First-principles data

[HSE06 on r²SCAN geometries] amorphous-phase Ga2O3, Ga atom (neighbours O at 1.81, 1.90, 1.92 and 2.03 Å; nearest metal Ga at 2.84 Å; 2.18 Å from the defect) at an O vacancy holding one H (charge 0; as H on metal; the missing O was bonded to 2 Ga; nearest metals Ga at 1.2 Å, Ga at 2.2 Å, Ga at 3.2 Å, Ga at 3.5 Å and Ga at 3.5 Å) (remark: not checked against measurements; a learned potential made the glass; this method's Ga and In couplings were 30 to 70% too small in two measured radicals; the isotropic part lacks core polarization; this form is never the stable one in HSE06): isotropic average Tr(A)/3 of the ⁶⁹Ga hyperfine tensor = 191 MHz, ⁶⁹Ga hyperfine tensor eigenvalue closest to zero = 176 MHz, ⁶⁹Ga hyperfine coupling Ayy (intermediate-magnitude principal value) = 179 MHz, ⁶⁹Ga HFC tensor principal value of greatest magnitude = 218 MHz
[LAK on r²SCAN geometries] a-InGaZnO4 (cooling rate 270 K/ps), Ga atom (neighbours O at 1.82, 1.83 and 1.86 Å; nearest metal Zn at 3.18 Å; 1.84 Å from the defect) at an O vacancy (charge +1; the missing O was bonded to 2 Ga and 1 Zn; nearest metals Ga at 1.8 Å, Ga at 2.0 Å, Zn at 2.5 Å, Zn at 3.1 Å and In at 3.3 Å) (remark: not checked against measurements; a learned potential made the glass; the isotropic part lacks core polarization; this form is never the stable one in HSE06): isotropic average Tr(A)/3 of the ⁶⁹Ga hyperfine tensor = 844 MHz, ⁶⁹Ga hyperfine tensor eigenvalue closest to zero = 798 MHz, ⁶⁹Ga hyperfine coupling Ayy (intermediate-magnitude principal value) = 800 MHz, ⁶⁹Ga HFC tensor principal value of greatest magnitude = 934 MHz
[HSE06 on r²SCAN geometries] In-Ga-O in the amorphous phase (In:Ga at. ratio 1:5), Ga atom (neighbours O at 1.83, 1.83 and 1.85 Å; nearest metal Ga at 2.84 Å; 1.91 Å from the defect) with the most spin in its sphere at an O vacancy (charge +1; the missing O was bonded to 4 Ga; nearest metals Ga at 1.9 Å, Ga at 2.2 Å, Ga at 2.3 Å, Ga at 2.4 Å and Ga at 3.5 Å) (remark: not checked against measurements; a learned potential made the glass; it may ionize in a larger cell; this method's Ga and In couplings were 30 to 70% too small in two measured radicals; the isotropic part lacks core polarization; this form is never the stable one in HSE06): isotropic average Tr(A)/3 of the ⁶⁹Ga hyperfine tensor = 1976 MHz, ⁶⁹Ga hyperfine tensor eigenvalue closest to zero = 1912 MHz, ⁶⁹Ga hyperfine coupling Ayy (intermediate-magnitude principal value) = 1913 MHz, ⁶⁹Ga HFC tensor principal value of greatest magnitude = 2103 MHz